With r²SCAN, we obtain for a Zn atom (bonded to 4 O; 3.74 Å from the defect) at an O vacancy (charge +2; the missing O was bonded to 4 Zn; nearest metals Zn at 2.1 Å, Zn at 2.4 Å, Zn at 2.5 Å, Zn at 2.5 Å and Zn at 3.0 Å) in amorphous Ga-Zn oxide (Ga:Zn = 1:5) (remark: such values missed their lab check; a learned potential made the glass) a quadrupole coupling C_Q of ⁶⁷Zn of 33.1 MHz and a field-gradient asymmetry η of 0.48.